Calculated properties

## SnSe2, sheet
HSE06 results
calculated E_g (direct): 1.787 eV

## rhombohedral ZrSnPtSe6 [R3, #146]
mBJ results
effective mass of electrons: 1.41 m_0

## WMo3 [C2/m], -1.5% biaxial strain in the (010) plane
EAM (force field) results
E_strained − E_unstrained: 11.33 meV atom⁻¹
avg. in-plane stress (+ = tension): -7.873 GPa

## trigonal HfZrN2 [P-3m1, #164], under uniaxial strain of -0.75% in the [11-20] direction
r²SCAN results
mean ε_trans: 0.154 %

## beta-Ge3N4 [P6_3/m, #176]
r²SCAN results
formation energy from the elements: -0.16 eV per atom
experiment: Ge3N4 (phase not stated): formation enthalpy -65.3 kJ/mol (298 K)

## BSb, sheet
PET-OMat-S+D3(BJ) (machine-learned potential) results
lowest q = 0 optical phonon frequency ν_opt (minus sign if imaginary): 121.6 cm^-1

## tetragonal PbSnZr2O6 [P4/mmm, #123]
RPBE results
calculated bandgap: 2.10 eV

## rhombohedral InGaAsSb [R3m, #160], biaxial ε_∥ = -2%, (0001) plane
PET-OMat-S (machine-learned potential) results
E_strained − E_unstrained: 6.154 meV atom⁻¹
avg. in-plane stress (+ = tension): -1.682 GPa